DFT results

[PET-OMat-S (machine-learned potential)] SnSi5 in I-4m2, tetragonal, fixed GeSi5 cell: shear modulus (Hill average) = 45.80 GPa, Young's modulus (Hill average) = 120.0 GPa, elastic constant C11 = 174.7 GPa, elastic constant C12 = 57.88 GPa, elastic constant C13 = 83.17 GPa, elastic constant C33 = 146.0 GPa
[SevenNet-l3i5 (machine-learned potential)] TiSiC2 in R3m: shear modulus (Hill average) = 60.62 GPa, Young's modulus (Hill average) = 161.3 GPa, elastic constant C11 = 281.9 GPa, elastic constant C12 = 102.9 GPa, elastic constant C13 = 94.85 GPa, elastic constant C33 = 280.4 GPa
[DFT-PBE] GaScCu2O4 in P-3m1, trigonal: shear modulus (Hill average) = 49.62 GPa, Young's modulus (Hill average) = 132.9 GPa, elastic constant C11 = 197.9 GPa, elastic constant C12 = 72.91 GPa, elastic constant C13 = 94.55 GPa
[EAM (force field)] Ni5CoFe4 in P4/mmm, tetragonal: shear modulus (Hill average) = 58.10 GPa, Young's modulus (Hill average) = 154.0 GPa, elastic constant C11 = 267.2 GPa, elastic constant C12 = 44.03 GPa, elastic constant C13 = 129.9 GPa, elastic constant C33 = 180.1 GPa